Simulation summary

Q: What does r2SCAN+rVV10 give for BBe2BrO3 in C2?
A: The ΔE_f is -2.51 eV/atom.

Task: estimate the r2SCAN+U result for CrLiO4Ti in P4122.
Answer: ΔE_f -2.80 eV/atom

Task: estimate the DFT-r2SCAN result for Nb4NiSi in P4/mcc.
Answer: ΔE_f -0.40 eV/atom

Task: estimate the r2SCAN+rVV10 result for ORb2 in P21/c.
Answer: ΔE_f -1.10 eV/atom
When ORb2 (Fm-3m) is measured, the formation enthalpy is -78.9 kcal/mol (marked doubtful in source).

Task: estimate the DFT-r2SCAN result for Ag3AlLiMg in I4/mmm.
Answer: ΔE_f -0.21 eV/atom

Q: What does DFT-r2SCAN give for Ga2Mn3SiY3 in P-62m?
A: The ΔE_f is -0.54 eV/atom.

Task: estimate the DFT-r2SCAN result for YbAuBi in F-43m (no spin).
Answer: ΔE_f -0.81 eV/atom

Task: estimate the DFT-r2SCAN result for CsCuKP in Ama2.
Answer: ΔE_f -0.39 eV/atom

Q: What does DFT-HSE06 give for Ca3F4Mn2N2 in Immm?
A: The ΔE_f is -2.50 eV/atom.

Q: What does DFT-r2SCAN give for Ba3MnN3 in P63/m?
A: The ΔE_f is -0.82 eV/atom.

Q: What does DFT-r2SCAN give for BBa2H3N2 in Cm?
A: The ΔE_f is -0.79 eV/atom.

Task: estimate the DFT-r2SCAN result for Cs4CoO2F3 in P4/nmm.
Answer: ΔE_f -2.23 eV/atom

Task: estimate the DFT-HSE06 result for γ-Ca2O4Si in Pnma.
Answer: ΔE_f -3.17 eV/atom
In experiments on it, the formation enthalpy is -539 kcal/mol (γ, single crystal, 298 K).

Task: estimate the DFT-r2SCAN result for AsFe3Sc2 in P63/mmc.
Answer: ΔE_f -0.47 eV/atom

Task: estimate the r2SCAN+rVV10 result for Cu4Mn3O20Sr8 in P4/mmm.
Answer: ΔE_f -2.19 eV/atom

Task: estimate the DFT-PBE result for AlNaRb2Sb2 in Ibam.
Answer: ΔE_f -0.47 eV/atom

Task: estimate the DFT-r2SCAN result for Co4Mn3Si in Im-3m.
Answer: ΔE_f -0.28 eV/atom

Q: What does DFT-r2SCAN give for Ba3ClInSe4 in I4/mcm?
A: The ΔE_f is -2.04 eV/atom.

Q: What does DFT-r2SCAN give for D022 Al3Nb?
A: The ΔE_f is -0.48 eV/atom.

Q: What does DFT-PBE give for HfOs2Ta in Fm-3m?
A: The ΔE_f is -0.42 eV/atom.

Task: estimate the r2SCAN+rVV10 result for BrTl in F-43m.
Answer: ΔE_f -0.73 eV/atom
When BrTl (Pm-3m) is measured, the formation enthalpy is -41.4 kcal/mol (single crystal, 298 K).

Q: What does r2SCAN+rVV10 give for Cl6KTa in C2/m?
A: The ΔE_f is -1.85 eV/atom.

Q: What does DFT-r2SCAN give for AlKO4Ti in I-4?
A: The ΔE_f is -3.02 eV/atom.

Task: estimate the r2SCAN+rVV10 result for Cs2GeS3 in C2/m.
Answer: ΔE_f -1.16 eV/atom